Calculated properties

| Compound | Space group | Case | Theory | Remark | Result | expt. |
|---|---|---|---|---|---|---|
| AuBe5-type UNi5 | - | under biaxial strain of +3% in the (001) plane, other dimensions fixed | DFT (r2SCAN) | - | wavenumber of the lowest-lying optical phonon at the Brillouin zone centre (negative if imaginary) 86.07 cm-1 | - |
| RaAgSF | P4/nmm | -1.5% uniaxial strain along [001] | hybrid DFT (HSE06) | - | electron band mass 0.30 mₑ | - |
| Fe3Ni5 | R-3m | +0.8% biaxial strain in the (0001) plane | DFT-PBEsol | - | DOS near EF (about ±0.2 eV) 0.897 states/eV per atom; spin polarisation near the Fermi level -53.50 %; highest spin moment of any atom 2.517 μB; elastic strain energy 1.864 meV/atom; mean in-plane stress σ∥ (positive = tensile) 3.530 GPa | - |
| trigonal CrTiSiC3 | P3m1 | in the WTiSiC3 lattice | MS-PBEl | - | calculated electronic band gap 0.00 eV | - |
| monoclinic MgZnLa2In2 | C2/m | - | r2SCAN+SOC | - | DOS near EF (about ±0.4 eV) 0.827 states/eV per atom | - |
| trigonal CsInBiH | P3m1 | -1% (0001) biaxial strain | hybrid DFT (HSE06) | - | unit cell dimension a 4.738 Å; length of lattice vector c 6.873 Å; volumetric mass density 5.689 g/cm3; average nearest-neighbor distance 2.380 Å; min. H–1NN distance 1.828 Å; largest H–ligand distance in the first coordination shell 1.828 Å | - |
| tetragonal Ta4NbGa3 | I4/mmm | - | MACE-MPA-0 (machine-learned potential) | - | wavenumber of the lowest-lying optical phonon at the Brillouin zone centre (negative if imaginary) 63.41 cm-1 | - |
| tetragonal gadolinium copper oxide | I4/mmm | 2 GPa | PBEsol+DMFT | 4f levels left out | calculated electronic band gap 0.00 eV | Gd2CuO4 (I4/mmm) at ambient pressure: optical gap 1.36 eV |
| SrGa2 | P6/mmm | +3% uniaxial strain along [1-100] | LAK | - | cell volume per atom 27.2 A^3/atom | - |
| MnTaSe3 | P21/m | - | DFT (LDA) | - | magnetic moment 0.00 μB per atom | - |
| AlB2-type molybdenum diboride | - | -1.5% (11-20) biaxial strain | optB88-vdW | - | calculated electronic band gap 0.00 eV | unstrained MoB2 (hexagonal, P6/mmm): band gap 0 eV (metallic, no gap) |
| hexagonal AuCuFe2O4 | P-6m2 | - | DFT (r2SCAN) | - | highest spin moment of any atom 4.100 μB | - |
| rhombohedral Rb2ZrI3Br3 | R-3m | - | hybrid DFT (HSE06) | - | unit cell dimension a 8.134 Å; length of lattice vector c 39.12 Å; volumetric mass density 3.923 g/cm3; average nearest-neighbor distance 2.991 Å; min. Rb–1NN distance 3.788 Å; largest Rb–ligand distance in the first coordination shell 4.918 Å | - |
| triclinic Au2AlGaSSe3 | P1 | - | DFT (r2SCAN) | doubtful: two programs disagree under PBEsol | electron band mass 0.31 mₑ | - |
| CaSbS3 | R-3 | - | PBE0-1/3 | - | calculated electronic band gap 3.79 eV | - |
| rhombohedral Ti3Si4C7 | R3m | 4.5 GPa | DFT (r2SCAN) | - | optical transition energy (median) 4.328 eV | - |